orthorhombic Ca<sub>4</sub>Au<sub>4</sub>Sb<sub>3</sub>As (No. 44); DFT-HSE06; ΔE<sub>f</sub>: -0.89 eV per atom
Zn6GeO8 (Fm-3m); DFT-r2SCAN; theoretical density: 6.427 g/cc; average nearest-neighbour interatomic distance: 2.022 Å; lattice constant a: 8.494 Å; average distance from Zn to its 6 nearest neighbors: 2.131 Å
Ti3AlC (Pm-3m), +1.2% biaxial strain in the (001) plane; DFT-HSE06; cell volume per atom: 14.5 A^3/atom
GaSBr (Pmn21); MACE-MPA-0+D3(BJ) (machine-learned potential); lowest zone-center optical phonon frequency (negative if imaginary): 44.53 cm-1
tetragonal AgCuIn<sub>2</sub>Te<sub>4</sub> (No. 82), under 1 GPa pressure; DFT-PBEsol; cell volume per atom: 30.6 A^3/atom
Cd3Hg2S2Te3 (Imm2); HLE17; harmonic mean of the directional hole effective masses: 0.473 m0
orthorhombic Li<sub>2</sub>TaNbO<sub>6</sub> (No. 38), (001) in-plane biaxial strain of +1%, no out-of-plane cell relaxation; revTPSS; E<sub>strained</sub> − E<sub>unstrained</sub>: 1.412 meV atom⁻¹; average in-plane normal stress (+ tensile, − compressive): 1.907 GPa
tetragonal Au<sub>5</sub>AgZn (No. 123); PET-OMAD-S (machine-learned potential); elastic stiffness c44: 43.06 GPa; Hill-averaged Poisson ratio: 0.400; longitudinal sound velocity v<sub>l</sub> (polycrystalline): 3.313 km/s; aggregate shear-wave velocity V<sub>S</sub>: 1.353 km/s; Debye characteristic temperature from elastic data: 176.5 K
Si5C (P3m1); MACE-MPA-0 (machine-learned potential); lowest zone-center optical phonon frequency (negative if imaginary): 96.84 cm-1
orthorhombic Zr<sub>2</sub>Ag<sub>3</sub>Ge (No. 25); DFT-r2SCAN; near-Fermi-level density of states (DOS, window half-width ≈ 0.2 eV): 0.385 states/eV per atom
CdBe5S4Te2 (P3m1); DFT-r2SCAN (remark: without LO-TO splitting); highest Γ-point phonon frequency: 627 cm-1
orthorhombic Sr<sub>3</sub>SiO (No. 74); r2SCAN+D3(BJ) (remark: doubtful: it includes the strain energy of another functional's geometry); ΔE<sub>f</sub>: -1.53 eV per atom
rhombohedral PbHgZn<sub>2</sub>S<sub>4</sub> (No. 160); DFT (LDA); electron band mass: 0.64 m0
Zn4SiGeO8 (F-43m); DFT-PBEsol; ΔE<sub>f</sub>: -1.77 eV per atom
tetragonal Al<sub>2</sub>HfZn<sub>3</sub> (No. 123); PET-MAD-S 1.6 (machine-learned potential); bulk modulus B: 101 GPa
monoclinic SrOCl (No. 12); rVV10; Voigt–Reuss–Hill shear modulus: 19.04 GPa; Young's modulus (Voigt–Reuss–Hill average): 49.70 GPa; Hill-averaged Poisson ratio: 0.305
orthorhombic Li<sub>4</sub>Be<sub>4</sub>AsP<sub>3</sub> (No. 44); DFT-r2SCAN; harmonic mean of the directional hole effective masses: 0.414 m0
zinc blende aluminum phosphide (No. 216), -3% (111) biaxial strain; optPBE-vdW; computed minimum direct band gap: 3.146 eV [expt.: unstrained AlP (zincblende, F-43m): smallest direct gap 3.63 eV (4 K, optical)]
trigonal lanthanum oxide (La<sub>2</sub>O<sub>3</sub>) (No. 164), under 8 GPa pressure; DFT-r2SCAN; computed minimum direct band gap: 4.338 eV [expt.: La2O3 (C-form, Ia-3): optical gap 5.6 eV (film, onset of strong absorption, UV absorption edge)]
orthorhombic lead zirconate (PbZrO<sub>3</sub>) (No. 74); DFT (LDA); computed minimum direct band gap: 2.189 eV
monoclinic Ca<sub>2</sub>Ti<sub>2</sub>SnSiO<sub>10</sub> (No. 5); DFT-r2SCAN (remark: doubtful); harmonic mean of the directional hole effective masses: 1.893 m0
monoclinic BaAg<sub>2</sub>TiF<sub>8</sub> (No. 10), under 8 GPa pressure; optB88-vdW; cell volume per atom: 13.8 A^3/atom
tetragonal AgCu<sub>2</sub>PS<sub>4</sub> (No. 121); DFT-PBEsol (remark: doubtful); relative permittivity ε<sub>r</sub> (electronic contribution, averaged over directions): 9.787; long-wavelength refractive index n<sub>∞</sub> averaged over polarisation directions: 3.128
rhombohedral Cd<sub>2</sub>Be<sub>3</sub>S<sub>3</sub>Se<sub>2</sub> (No. 160); DFT-HSE06; ΔE<sub>f</sub>: -0.77 eV per atom
Sc2PS (C2/m); DFT-PBEsol; cell volume per atom: 17.6 A^3/atom
tetragonal CuAgAl<sub>2</sub>Te<sub>4</sub> (No. 82); DFT-r2SCAN; bulk modulus B: 52 GPa
Si6GeCSn4 (C2); optB88-vdW; near-Fermi-level density of states (DOS, window half-width ≈ 0.4 eV): 0.136 states/eV per atom
BaPdGe3 (I4mm); DFT-HSE06; near-Fermi-level density of states (DOS, window half-width ≈ 0.2 eV): 0.320 states/eV per atom
rhombohedral Sb<sub>2</sub>S<sub>2</sub>Se (No. 166), under 2 GPa pressure; r2SCAN+D3(BJ); lowest zone-center optical phonon frequency (negative if imaginary): 59.58 cm-1
tetragonal bismuth oxytelluride (Bi<sub>2</sub>O<sub>2</sub>Te) (No. 139), -1.6% (110) biaxial strain; MACE-MPA-0 (machine-learned potential) (remark: without LO-TO splitting); highest Γ-point phonon frequency: 419 cm-1
orthorhombic TaRuIrAl (No. 47); SevenNet-l3i5 (machine-learned potential); bulk modulus B: 254 GPa
Tl2SrPbBr6 (R3); DFT-PBEsol; lowest zone-center optical phonon frequency (negative if imaginary): 28.82 cm-1; relative permittivity ε<sub>r</sub> (electronic contribution, averaged over directions): 4.054; long-wavelength refractive index n<sub>∞</sub> averaged over polarisation directions: 2.014; extraordinary minus ordinary refractive index: -0.040